Computed values

Task: estimate the r2SCAN meta-GGA result for NaPtAs (P63/m).
Answer: density 7.53 g/cm³, cohesive energy 3.76 eV/atom and states at Fermi level 0.33 per eV per atom